PBEsol on HSE06 geometries run on bixbyite indium oxide (#206), C–Ga complex (C_O–Ga_In), charge +3, spin 1/2, on the In site with 6 O at a mean 2.19 Å, about C1 symmetry (remark: probably depends on the cell's size) finished: net spin on all the C atoms = 0.02 electrons, net spin on all the Ga atoms = 0.02 electrons, net spin on all the In atoms = 0.39 electrons, net spin on all the O atoms = 0.58 electrons
PBEsol on HSE06 geometries run on zinc-blende silicon carbide, substitutional Sc impurity at the Si site (Sc_Si), 3C polytype, charge 0, spin 1/2, about C3v symmetry finished: net spin on all the C atoms = 0.83 electrons, net spin on all the Sc atoms = 0.10 electrons, net spin on all the Si atoms = 0.07 electrons
PBEsol on HSE06 geometries run on baddeleyite (zirconia), C–Ca complex (C_O–Ca_Zr), charge -1, spin 1/2, on the O site with 3 Zr at a mean 2.09 Å, about C1 symmetry finished: net spin on all the C atoms = 0.63 electrons, net spin on all the Ca atoms = 0.00 electrons, net spin on all the O atoms = 0.25 electrons, net spin on all the Zr atoms = 0.12 electrons
HSE06 run on HfZrO4 (Pc), C on O's site next to F on O's site, polar orthorhombic phase, Hf and Zr in alternate (001) planes, charge 0, spin 1/2, on the O site with 1 Hf and 2 Zr at a mean 2.11 Å and the O site with 2 Hf and 2 Zr at a mean 2.19 Å, about C1 symmetry (remark: this charge is never the stable one) finished: net spin on all the C atoms = 0.68 electrons, net spin on all the F atoms = 0.00 electrons, net spin on all the Hf atoms = 0.05 electrons, net spin on all the O atoms = 0.19 electrons, net spin on all the Zr atoms = 0.08 electrons
r2SCAN on HSE06 geometries run on monoclinic gallium oxide, C–Mg complex (C_O–Mg_Ga), charge +2, spin 1/2, on the O site with 3 Ga at a mean 1.91 Å and the Ga site with 6 O at a mean 2.00 Å, about C1 symmetry finished: net spin on all the C atoms = 0.66 electrons, net spin on all the Ga atoms = 0.08 electrons, net spin on all the Mg atoms = 0.01 electrons, net spin on all the O atoms = 0.26 electrons
DD-PBE0 on HSE06 geometries run on cubic diamond (carbon), Mg–S complex (Mg_C–S_C), charge +1, spin 1/2, about C3v symmetry finished: net spin on all the C atoms = 0.84 electrons, net spin on all the Mg atoms = 0.06 electrons, net spin on all the S atoms = 0.10 electrons
PBEsol on HSE06 geometries run on monoclinic HfO2 (P21/c), C on O's site next to Sr on Hf's site, charge -1, spin 1/2, on the O site with 3 Hf at a mean 2.08 Å, about C1 symmetry finished: net spin on all the C atoms = 0.66 electrons, net spin on all the Hf atoms = 0.10 electrons, net spin on all the O atoms = 0.24 electrons, net spin on all the Sr atoms = 0.00 electrons